We ran HSE06 ΔSCF on r²SCAN+rVV10 geometries on a Si atom (in Cl2HOSi; bonded to O and 2 Cl, and to O of the surface) of the adsorbed product of the step O-SiCl3* + H2O → O-SiCl2(OH)* + HCl (earlier: SiCl4 binds at O-H and loses Cl as HCl) on am-SiO$_2$ with a surface OH concentration of 4.1 per nm² (coverage 0.69 × 10¹⁴ cm⁻²) (remark: not checked against measurements; one small patch, and a learned potential made the glass; the surface is metastable, as it has a lower form; the product may have lower forms) and found that its Si 2p3/2 core-level shift with respect to Si bound to 4 Cl atoms in gaseous SiCl$_4$ is -1.12 eV. We ran r²SCAN+rVV10 on XeF2 adsorbed on bare Ni(111) (coverage 1.20 per nm², reacted: split into Xe (unbound) and 2 × F (on Ni), 2 Xe-F bonds opened) and found that its total Bader charge of the atoms originally in the adsorbate is -1.34 e, its Φ(with adsorbate) − Φ(without adsorbate) is -0.13 eV and its absolute Hirshfeld spin moment of the adsorbate is 0.14 μB. When the band of the bend of GeH bonded to two Ge and Si (2 modes per cell) at the reacting site after the step Si-H* + Hf(NMe2)4 → Si-Hf(NMe2)3* + HNMe2 on H-terminated Si$_{0.5}$Ge$_{0.5}$(100)-(2×1) (one H per dimer atom) (slab model with a cell area of 1.2 nm²) is calculated with r²SCAN+rVV10 (remark: not checked against measurements; this method's intensities are noisy on Si and Ge, and weak ones by twofold or more; one random arrangement of the alloy; the product may have lower forms), the IR intensity per cell with the field normal to the surface is 0.3 km/mol. When the reaction Cl* + H* → HCl(g) (recombinative desorption) at two bonded surface atoms (Al-Cl and N-H) on otherwise bare AlN(10$\bar{1}$0) (1.23 nm² simulation cell) is calculated with rev-vdW-DF2//r²SCAN+rVV10 (remark: not checked against measurements), the E$_{rxn}$ to fully separated products is 3.25 eV. When the reaction SiMe3Cl → SiMe3* + Cl* (SiMe3Cl = chlorotrimethylsilane) on clean (110) facet of W (1.13 nm² periodic slab model) is calculated with RPBE//r²SCAN+rVV10 (remark: r2SCAN+rVV10 missed its lab check on barriers), the E$_a$ from the adsorbed state is 0.73 eV and the TS energy relative to separated reactants is 0.99 eV. When the reaction Si-N + HF → Si-F + H-N of one molecule with one Si-N bond in Si$_4$O$_5$N$_2$ (amorphous) (at one 1.84 Å bond picked for a low product, with the attacked Si bonded to 3 O and 1 N, and the leaving N to 3 Si at angles of 110° and 142° to the bond, in the product) is calculated with r²SCAN+rVV10 (remark: a learned potential made the glass), the interatomic distance from the attacked Si center to the leaving-group N is 3.64 Å, the Si–F distance (attacked atom to the molecule's F) is 1.60 Å, the distance between the F of the molecule and the transferred H is 1.77 Å and the N(leaving)–H(transferred) distance is 1.01 Å. When interstitial O in RhAl (Pm-3m) is calculated with RPBE + defect scattering theory (remark: not checked against measurements), the dρ_0/dc (c → 0) is 11.4 μΩ cm per at.%. We ran rev-vdW-DF2//r²SCAN+rVV10 on the reaction NMe2* → NMe* + CH3* (ligand's decomposition on a metal; following HNMe2 → NMe2* + H) on bare Ir(111) facet (1.02 nm² simulation cell) and found that its activation energy is 1.57 eV and its reverse barrier is 1.87 eV. We ran r²SCAN+SOC on orthorhombic La$_3$Ru$_8$B$_6$ (Fmmm, orthorhombic) (crystal structure from r²SCAN, cell edges a, b, c in order of increasing length) and found that its specific Sharvin conductance, (111) plane is 0.524 ×10¹⁵ S/m². We ran DFT-r2SCAN on the Mo-N pair (Mo on Cu's site and interstitial N) in cubic copper (Cu) (Fm$\bar{3}$m, cubic) (108-site cell, d$_{pair}$ = 1.84 Å, 4 host neighbors in common, CN(N–Cu) = 5) (remark: not checked against measurements) and found that its binding energy E$_b$ (positive values indicate an attractive interaction) is 1.361 eV. When P6_3mc ZnO with a substitutional H_O concentration of 8.8×10²⁰ cm⁻³ (2.08% of O sites) (regular array of uncharged dopant atoms, r2SCAN-optimized cell of the undoped host, site point group 3m, spin-orbit effects omitted) is calculated with TASK on r²SCAN geometries (remark: the same calculation in HSE06 missed its lab check; another form is close in energy, and other methods may prefer it), the calculated E$_g$(charged) − E$_g$(neutral) for the undoped host with as many extra electrons in jellium is -0.045 eV, the upward shift of the absorption onset energy (pristine host, same electron density, uniform neutralising background) is 1.059 eV, the electron optical mass in the jellium-doped pure host at equal carrier density is 0.431 m_e and the unscreened plasma energy ħω_p of the undoped host at the same electron density in jellium is 1.68 eV. When polar orthorhombic (Pca21) HfO2 with C on 3.12% of the cation sites (stress-free, one quasi-random Hf31CO64 cell) is calculated with DFT-r2SCAN (remark: not checked against measurements), the arithmetic mean of the Voigt and Reuss bulk moduli is 211 GPa and the G$_H$ is 109 GPa. When an H atom (neighbours In at 1.83 Å (which has 5 O), In at 1.98 Å (4 O); nearest O at 2.32 and 2.54 Å) at an O vacancy holding two H (charge 0; as two H on metals; the missing O was bonded to 3 In; nearest metals In at 1.9 Å, In at 2.1 Å, In at 2.1 Å, In at 3.7 Å and In at 3.7 Å) in amorphous In-Ga-O with In:Ga = 3:1 is calculated with HSE06 on r²SCAN geometries (remark: such values missed their lab check, which had only other elements; a learned potential made the glass), the nuclear quadrupole coupling constant C_Q of ²H is 0.044 MHz and the η (EFG) is 0.52. We ran r²SCAN+rVV10 on tetragonal P42/nmc ZrO$_2$ with Y substituting 6.25% of the cation sites and charge-compensating vacancies on 1.56% of the O sites (ε$_{xx}$ = ε$_{yy}$ = +2% referred to the polar phase's (111) plane, this phase's own lowest-energy orientation, one SQS realization, Zr$_{30}$Y$_2$O$_{63}$) (remark: the tetragonal cell is distorted, and is tetragonal only on average) and found that its volume per cation site is 34.50 Å³ and its mean in-plane stress (tensile positive) is 3.5 GPa. We ran PBE0-D3(BJ)//ωB97X-D3(BJ) on the gas-phase dissociative ionization e⁻ + Ir(hfac)(cod) → Ir(cod)⁺ + hfac + 2 e⁻ (cod: 1,5-cyclooctadiene, hfac: hexafluoroacetylacetonato) (remark: not checked against measurements) and found that its thermodynamic threshold energy at 0 K is 11.18 eV. When O-site Cl (ClO) in C-type yttrium oxide is calculated with DFT-HSE06 (remark: a lower state may be missing; this method missed its lab check on levels), the emission linewidth at 300 K for hole capture by the 0 charge state is 0.67 eV. When a surface N atom (bonded to 2 H and Si, and to Hf of the adsorbate; donating an H bond to N; 0.1 Å above the adsorbate-free surface's top heavy atom; one of 3 alike) beside the adsorbed product of the step Hf-N-H* + AlCl3 → Hf-N-AlCl2* + HCl (earlier: HfCl4 binds at N-H and loses Cl as HCl, then NH3 replaces the grafted group's Cl with NH2, releasing HCl (three times)) on (0001) surface of β-Si$_3$N$_4$ with NH$_2$ and NH coverages of 6.0 and 6.0 nm⁻² (coverage 0.67 × 10¹⁴ cm⁻²) is calculated with HSE06 ΔSCF on r²SCAN+rVV10 geometries (remark: its lab check passed, but had no case like this; the product may have lower forms), the N 1s BE (vs. E$_{vac}$ of the adsorbate-free surface, one-point calibration to experiment) is 402.23 eV and the ΔBE(N 1s) vs. the substrate peak is 1.79 eV. When a Ga atom (neighbours O at 1.83, 1.86 and 1.89 Å; H at 1.62 Å; nearest metal Ga at 2.81 Å; 1.62 Å from the defect) at an O vacancy holding one H (charge -1; as H on metal; the missing O was bonded to 2 In, 1 Ga and 1 Zn; nearest metals In at 1.5 Å, In at 1.8 Å, In at 2.6 Å, In at 2.8 Å and Ga at 3.4 Å) in amorphous InGaZnO_x (In/Ga/Zn molar ratio 2/3/1) is calculated with LAK on r²SCAN geometries (remark: such values missed their lab check; a learned potential made the glass; metals trap two of the electrons, and in HSE06 such forms are almost never as stable as charge +1), the ⁷¹Ga QCC (C_Q) is 15.4 MHz and the η (EFG) is 0.75. We ran PBE0-D3(BJ) on the gas-phase reaction Ti(NMe2)3(OEt) → Ti(NMe2)2(OEt) + NMe2 (remark: not checked against measurements) and found that its reaction enthalpy for bond cleavage at 298 K is 308.0 kJ/mol and its entropy of reaction at 298 K and 1 bar is 200 J/(mol K). When cleavage of fluorine from surface-bound SiFI, with SiI and F both staying adsorbed, on tetragonal MoSi$_2$(112) terminated by silicon is calculated with harmonic transition-state theory on RPBE//rev-vdW-DF2 (remark: the surface itself rearranges; no saddle was found on the path), the decadic logarithm of the forward rate coefficient in s⁻¹ at 200 °C is 4.5, the decadic logarithm of the forward rate coefficient in s⁻¹ at 300 °C is 6.1, the decadic logarithm of the forward rate coefficient in s⁻¹ at 400 °C is 7.3 and the log10(k$_{rev}$/s⁻¹) at 300 °C, per site at unit coverages is 2.4. When randomly placed interstitial H atoms in tetragonal copper dialuminide (CuAl$_2$) (I4/mcm, tetragonal) (6.2 defects per 100 lattice sites) is calculated with DFT-PBEsol, the crystal density is 4.41 g/cm^3 and the volume change relative to the perfect crystal with the same number of lattice sites (uncertainty at least 0.5 percentage points) is 2.0 %. When the reaction NH3* → NH2* + H* on Mo(110) precovered with 1.7 PhEt per nm² (1.75 nm² cell, PhEt: ethylbenzene) is calculated with rev-vdW-DF2 (remark: not checked against measurements; the search may have missed a lower arrangement of the layer), the reaction energy with each species adsorbed separately is -0.97 eV. When the gas-phase dissociative electron attachment e⁻ + HfF2(NMe2) → HfF2⁻ + NMe2 is calculated with PBE0-D3(BJ)//ωB97X-D3(BJ) (remark: not checked against measurements), the thermodynamic threshold energy at 0 K is 3.11 eV. When the reaction SiH2(g) + H* → SiH3* (insertion in a surface bond) at a surface Sn atom next to Ge on H-passivated Ge(001)-(2×1) (2.56 nm² simulation cell) is calculated with r²SCAN+rVV10 (remark: not checked against measurements; no saddle was found), the E$_a$ (relative to the path's starting point) is 0.00 eV.